First-principles data

N at the Σ5 (210)[001] symmetric tilt grain boundary in fcc Ir, most stable interstitial site, one solute atom per 0.83 nm² by r2SCAN (remark: this method missed its lab check) => segregation energy from an interstitial site in bulk Ir (negative if bound) -1.22 eV